We ran HSE06+D3 on α-AgGaO2 and found that its theoretical minimum direct band gap is 3.59 eV, its theoretical band gap with SOC is 2.10 eV, its calculated density is 7.43 g/cc and its decomposition energy (negative if stable) is -44 meV atom⁻¹. When it is measured, the band gap is 2.38 eV (α, delafossite). When AgGaO2 (β, cristobalite structure, Pna21) is measured, the band gap is 2.18 eV.